First-principles data

MS-PBEl predicts that a (101) film of RhSn2 (about 11 Å thick, with Ga for the outermost Sn) has a DOS within ~0.2 eV of E_F of 0.509 states/eV per atom.
r2SCAN meta-GGA predicts that the (11-20) surface of BaHfAs2 in R-3m (8.0 Å film) has an average nearest-neighbor distance of 2.768 angstrom, a film thickness (nucleus to nucleus) of 6.675 angstrom and a closest atom–atom distance of 2.564 angstrom.
r2SCAN meta-GGA gives a neutral Nb vacancy (site 1 of 5) in TaNb14Rh in P4/mmm (32-atom cell, from the pure elements) an E_form of 3.4 eV.
DFT-LDA predicts that the (11-20) surface of SrAgP in P63/mmc (6.5 Å film) (remark: doubtful: it includes the strain energy of another functional's geometry) has a specific surface energy of 1.2 J/m^2.
EAM (force field) gives Au9Mg2 in C2/m, #12 a frequency of the lowest Γ-point optical mode (negative values denote imaginary frequencies) of 48.66 cm^-1.
DFT (PBEsol) predicts that a (001) slab of BaH4O2Br2 in C2/c, #15 (thickness t = 3.8 Å) has an ionisation energy of 6.1 eV.
DFT (PBEsol) predicts that Sn substituting for Ga (16-fold site) in Y7Ga3N2 in P2/m (1 in 6) has a DOS within ~0.4 eV of E_F of 0.444 states/eV per atom.
r2SCAN meta-GGA gives the neutral V_Pd defect in GaPdSc in P-6m2, #187 (36-atom supercell, referenced to the pure elements) (remark: doubtful) an E_form of 2.1 eV.
r²SCAN+D3(BJ) gives ordered ZnSn0.5Ge0.5As2 in I-4, #82 a volume of 24 Å^3/atom.
HSE06 hybrid DFT gives CsCuBi2S4 in P21/m a unit-cell edge length a of 4.085 angstrom, a b of 14.44 angstrom and a length of lattice vector c of 7.376 angstrom.
r2SCAN meta-GGA gives AuTi6As2 in P-62m, #189 a unit-cell edge length a of 7.028 angstrom, a length of lattice vector c of 3.483 angstrom, a crystallographic density D_x of 7.068 g/cc, an average nearest-neighbor distance of 2.632 angstrom and a closest atom–atom distance of 2.565 angstrom.
DFT (PBEsol) predicts that MgNb2Rh3 in P4/mmm has a volume of 15 Å^3/atom.
PET-MAD-S 1.6 (machine-learned potential) gives the neutral Ag_Ge defect in ordered AgSn0.5Ge0.5Te2 in Fmm2, #42 (32-atom supercell, referenced to the pure elements) an E_form of 0.2 eV.
HSE06 hybrid DFT predicts that the Sn_Sc defect (site 4 of 4) in AlSc4YN6 in Pm, #6 (1/16 substitution) has a calculated largest energy gap near the Fermi level of 1.361 eV and a calculated highest occupied to lowest unoccupied eigenvalue gap of 0.000 eV.
HSE06 hybrid DFT predicts that the (110) surface of TaMo2 in P4/mmm (9.0 Å film) has a calculated band gap of 0.0 eV.
r2SCAN meta-GGA gives a (110) surface slab of GaCuIrV (ca. 10 Å thick, outermost copper exchanged for gold) (remark: doubtful: a missing or small moment may come from starting with too little spin, or none) a work function of 5.1 eV.
mTASK predicts that a 2D sheet of WSTe in Pm, #6 (2-layer slab) has an ionisation energy of 4.8 eV.
r2SCAN meta-GGA gives the Mo_Cu defect in CuSiO3 in Pmma, #51 (1/6 substitution) (remark: not the ground state) a net spin magnetic moment per cell of 7.012 μB.
HSE12 gives a (11-20) slab of ordered AlP0.4As0.4Sb0.2 in R3m, #160 (thickness t = 8.0 Å) a calculated band gap of 1.7 eV.
SCAN+rVV10 predicts that the (311) surface of Ni3Si in Pm-3m (7.3 Å film) has a DOS within ~0.2 eV of E_F of 0.881 states/eV per atom.
DFT (PBEsol) gives B5N3PAs in Imm2 a calculated highest occupied to lowest unoccupied eigenvalue gap of 0.199 eV.
DFT (PBEsol) gives the Au_Fe defect (site 1 of 4) in Fe8CrNb3 in Cm, #8 (1/24 substitution) (remark: doubtful: the cells may be in different spin or electronic states, so their differences needn't come from the stated change) a DOS within ~0.4 eV of E_F of 1.297 states/eV per atom, a spin polarization near the Fermi level of 6.69 %, a net spin magnetic moment per cell of 4.148 μB and a largest local magnetic moment (spin contribution) of 2.267 μB.
HISS predicts that ordered W0.5Mo0.5Ge2 in Cmmm, #65 has a DOS within ~0.4 eV of E_F of 0.108 states/eV per atom.
PBEsol+D3(BJ) gives ordered In0.4Ga0.6P0.4Sb0.6 in Cm, #8 (remark: doubtful: it includes the strain energy of another functional's geometry) a formation energy from the elements of -0.1 eV atom⁻¹.